DFT results

Ba2TiVS6 (P-3m1, #164)
functional: LDA
cell volume per atom: 20.6 A^3/atom

CSi7 (R3), -0.5% uniaxial strain along [11-20]
functional: MACE-MPA-0 (machine-learned potential)
cell volume per atom: 15.8 A^3/atom

LiBrF6 (R-3)
functional: GGA-PBEsol
cell volume per atom: 15.1 A^3/atom

PbZrSe3 (P63/mmc)
functional: PET-OMAD-S (machine-learned potential)
cell volume per atom: 26.0 A^3/atom